Calculated properties

SrCl4 (P-1), (100) surface, 15.3 Å film by PBEsol => electron affinity 4.77 eV
CsGeSbBr₆ (P312, no. 149), (112̄0)-oriented surface, film thickness 3.6 Å by PBEsol => electron affinity 3.72 eV
AuSbS₂ (P1̄, no. 2), (001)-oriented surface, film thickness 11.9 Å by HSE12 => electron affinity 4.15 eV
CaFAt (P4/nmm), sheet, 1 layer by LDA => electron affinity 2.91 eV
HgK₄P₂ (R3̄m, no. 166), (112̄0)-oriented surface, film thickness 5.6 Å by r2SCAN => electron affinity 1.27 eV
In2Sb4Se4Te5 (Cm), sheet, 1 layer by rVV10 (remark: doubtful) => electron affinity 4.96 eV
RbKZn2P2 (P-3m1), (11-20) surface, 4.0 Å film by PBEsol => electron affinity 1.62 eV
CaSrO₄ (C2/m, no. 12), (010)-oriented surface, film thickness 7.1 Å by r²SCAN+D4 => electron affinity 1.24 eV
ZnCaP (C2/m, no. 12), (001)-oriented surface, film thickness 12.5 Å by PBEsol+D3(BJ) => electron affinity 2.22 eV
CuGdO₃ (Pnma, no. 62), (100)-oriented surface, film thickness 12.5 Å by HISS => electron affinity 5.26 eV
ScBr₃, Se_Br in a sheet, 4.17% Se doping by PBEsol => electron affinity 6.16 eV
CdCsAs (P4/nmm, no. 129), (100)-oriented surface, film thickness 6.9 Å by r2SCAN => electron affinity 2.46 eV
SrAg2Te2 (I4/mmm), (100) surface, 4.2 Å film by HISS => electron affinity 3.12 eV
Ga₄SeS₃ (C2/m, no. 12), isolated sheet, 2 monolayers by r²SCAN+D3(BJ)-ATM => electron affinity 3.61 eV
PuCl₃ (P6₃/m, no. 176), (0001)-oriented surface, film thickness 4.2 Å by LDA+U+SOC => electron affinity 4.04 eV
V₂CuF₁₂, isolated sheet by r2SCAN => electron affinity 7.05 eV
In₂Ba₃O₄S₂ (I4/mmm, no. 139), (101)-oriented surface, film thickness 4.2 Å by HSE06 => electron affinity 3.37 eV
InAgP₂Se₆ (P3̄1c, no. 163), isolated sheet, 2 monolayers by mBEEF => electron affinity 4.54 eV
Ge₂Si₃ (C2/c, no. 15), (001)-oriented surface, H-capped slab of thickness 9.3 Å by PBEsol => electron affinity 3.52 eV
GaTlSe₂ (I4/mcm, no. 140), (100)-oriented surface, film thickness 4.0 Å by WC => electron affinity 4.57 eV
Ba₂CdAsBi (Cmc2₁, no. 36), (100)-oriented surface, film thickness 4.7 Å by PBEsol+D3(BJ) => electron affinity 1.56 eV
Na₅HCl₄ (I4/mmm, no. 139), (100)-oriented surface, film thickness 7.8 Å by PBEsol => electron affinity 1.84 eV
Cu₂BeBr₄ (I4̄2m, no. 121), (100)-oriented surface, film thickness 14.0 Å by r²SCAN+SOC => electron affinity 3.29 eV
InGa2TeSe2 (Cm), sheet, 1 layer by HSE06+D3(BJ) (remark: doubtful) => electron affinity 3.66 eV